Simulation summary

Compound & System & Theory & Remark & Result \\
\hline
Si(111):H (one H per top-layer Si) & reaction Si-H* + SiH2(NEt2)2 → Si-SiH2(NEt2)* + HNEt2 (ligand exchange on a hydrogen-ended surface), 1.15 nm² supercell & rev-vdW-DF2//r²SCAN+rVV10 & not checked against measurements & E_a (from the adsorbed state) 0.98 eV; barrier height measured from the separated reactants 0.38 eV; ΔE‡_rev (adsorbed products → TS) 0.63 eV; overall kinetic barrier (largest E_later − E_earlier over all pairs of states, counting desorption) 0.98 eV \\
amorphous SiO₂ slab carrying 4.1 F atoms per nm² of surface & etch step (*O)2SiF2 + H(g) → (*O)SiHF2 + *O• (H• breaking the Si-O back bond, from the Si side), site starting with two Si–F bonds (1.56, 1.58 Å) and two Si–O bonds (1.60, 1.61 Å) on one Si, rupture of the 1.60 Å bond, 1.45 nm² per cell & HSE06-D3(BJ)//r²SCAN+rVV10 with a CCSD(T) cluster correction & this method missed its lab check on barriers; a lower path may exist; one patch of a glass that a learned potential made; one site of one small amorphous model; semilocal DFT tends to lower or remove radicals' barriers; the surface is metastable, as it has a lower form & energy barrier from the adsorbed reactants to the transition state 2.84 eV; energy of the transition state with respect to the infinitely separated reactants 2.84 eV; E_a (reverse) 0.79 eV; overall activation energy (maximum energy increase from any state to any subsequent state) 2.84 eV \\